Compound & System & Functional & Remark & Result \\
\hline
NH$_3$* + I* → NH$_2$* + HI* on Al-terminated θ-CuAl$_2$(001) & - & harmonic transition-state theory on rev-vdW-DF2 & this method missed its lab check on barriers; the barrier may be too low, as DFT didn't follow the whole path & log10 of the backward rate constant in s⁻¹ (300 °C, per site at unit coverages) 8.1 \\
aqueous Ge-Si scission with HF as the etching species (GeH(OH)$_2$-SiH$_3$ cluster for SiGe) & explicit solvation by 3 further H2O, 1 mol dm⁻³ etchant, by an associative mechanism & ωB97M-V/C-PCM//B3LYP-D4 & this method missed its lab check & Gibbs energy of the reactant complex relative to the separated reactants (25 °C) 15.6 kJ/mol; Gibbs energy of the first intermediate relative to the separated reactants (adduct, 25 °C) 59.8 kJ/mol; Gibbs energy of the second transition state relative to the separated reactants (Ge-Si breaks, 25 °C) 166.9 kJ/mol; Gibbs energy of the second intermediate relative to the separated reactants (with the bond broken and a new group on the center, 25 °C) 163.2 kJ/mol; Gibbs energy of the product complex relative to the separated reactants (25 °C) -17.0 kJ/mol \\